First-principles data

r2SCAN predicts that O-site N (site 1 of 3) in HfGe₃O₈ (space group No. 65) (6.25% N doping) has a unit-cell parameter a of 6.347 Å, a b-axis lattice constant of 6.474 Å, a lattice parameter c of 5.963 Å, an average nearest-neighbor distance at the 3-coordinate dopant site of 1.969 Å and a ΔV_atom/V_atom of 0.870 %.
PBEsol predicts that a neutral O vacancy defect (site 2 of 2) in AlGa₂InO₆ (space group No. 146) (40 atoms per supercell, pure elements as reference) has a formation enthalpy of 5.0 eV.
PBEsol predicts that Al₂GaInSc₂N₆ (space group No. 5) has a mean In–neighbor distance (6 nearest neighbors) of 2.255 Å and a mean Ga–neighbor distance (6 nearest neighbors) of 2.162 Å.
PBEsol gives a (1 0 0)-oriented surface of orthorhombic platinum silicide (t_film = 11.2 Å) a WF of 5.1 eV. In experiments on PtSi (Pnma), the work function is 5.4 eV (approximate mid-value of reported values).
PET-OMAD-S (machine-learned potential) gives a (112̄0)-oriented surface of CuPt-ordered GaAs₀.₅Sb₀.₅ (t_film = 8.5 Å) a γ_surf of 0.5 J m⁻².
HSE06@PBE gives a free-standing 2D crystal of ordered InSe₀.₅S₀.₅ (space group No. 164) (2L) an electron affinity (EA) of 4.6 eV.
PBEsol gives a (1 0 0)-oriented surface of PtTiSi₂ (space group No. 31) (t_film = 8.0 Å) a WF of 4.5 eV.
PBE predicts that Sb-site Se (next to 1 Ge and 3 Sn) in ordered Sn₀.₅Ge₀.₅Sb (space group No. 160) (6.25% Se doping) has a density of states within about 0.4 eV of the Fermi energy of 0.389 states/eV per atom.
rSCAN predicts that a sheet of PtPBr (space group P3m1) (1 layer) (remark: doubtful) has an electron affinity (EA) of 4.3 eV.
PBEsol predicts that a (112̄0)-oriented surface of NiAs-type chromium antimonide (t_film = 7.9 Å) has a γ_surf of 1.3 J m⁻².
PBE gives the (110) surface of HfZrN2 (space group P4/mmm) (4.5 Å film) a WF of 2.5 eV.
r2SCAN predicts that a (1 0 0)-oriented surface of NiPtSi₂ (space group No. 31) (t_film = 3.5 Å) has a γ_surf of 1.7 J m⁻².
PBE+D3(BJ) gives a neutral native Cs interstitial in alpha-cesium chloride (Cs-rich case, periodic cell with 32 atoms) (remark: doubtful: it includes the strain energy of another functional's geometry) a formation enthalpy of 5.0 eV.
optB88-vdW predicts that Ti-site Zr in MoTi (space group No. 221) (1 out of 16) has a density of states within about 0.4 eV of the Fermi energy of 1.477 states/eV per atom.
PBEsol gives Pd-site Au in Pd₂SrGe₂ (space group No. 139) (1 out of 10) a density of states within about 0.4 eV of the Fermi energy of 0.519 states/eV per atom.
r²SCAN+D3(BJ) predicts that a free-standing 2D crystal of GaTlSeTe (space group No. 160) (2L) has an average nearest-neighbor distance ⟨dNN⟩ of 2.658 Å, a thickness t measured between outermost atomic centres of 13.63 Å and an average spacing between neighboring layers of 8.427 Å.
HSE06 predicts that a free-standing 2D crystal of PtSnS₄ (space group No. 12) (3L) has an electron affinity (EA) of 4.9 eV.
RPBE gives Fe₈Zr₂TaHf (space group No. 156) a total magnetic moment per atom of 0.9 μB/atom.
RPBE predicts that a neutral Pd vacancy defect (site 3 of 3) in Pd₅PtSi₃ (space group No. 8) (cell size N_atoms = 27) has a density of states within about 0.4 eV of the Fermi energy of 0.213 states/eV per atom.
PBEsol predicts that a free-standing 2D crystal of ZrAsBr (space group No. 156) (2L) (remark: doubtful) has an ionisation energy of 6.1 eV.
PBEsol predicts that a (0 0 1)-oriented surface of bcc chromium (t_film = 9.8 Å) (remark: doubtful) has a total magnetic moment per atom of 0.5 μB/atom.
PBEsol predicts that rock-salt sodium chloride has a unit-cell parameter a of 5.611 Å, a crystal density of 2.198 g cm⁻³, an average nearest-neighbor distance ⟨dNN⟩ of 2.805 Å and a mean Cl–neighbor distance (6 nearest neighbors) of 2.805 Å. Experimentally, it has a = 5.63 Å (X-ray diffraction) and a density of 2.163 g/cm³ (cubic, single crystal, 298 K).
LDA predicts that GaTiO₃ (space group No. 161) has a total magnetic moment per atom of 0.2 μB/atom.
r2SCAN gives a (0 0 1)-oriented surface of B20 nickel monosilicide (t_film = 9.0 Å) (remark: doubtful: it includes the strain energy of another functional's geometry) a γ_surf of 1.0 J m⁻².